First-principles data

[DFT-PBE] wurtzite ZnSe (P63mc), (10-10) surface, 3.4 Å film (remark: doubtful: it includes the strain energy of another functional's geometry): γ_surf = 0.20 J/m² [experiment: ZnSe (F-43m): surface energy 0.6 J/m² ((110) face, fracture energy, fracture experiments)]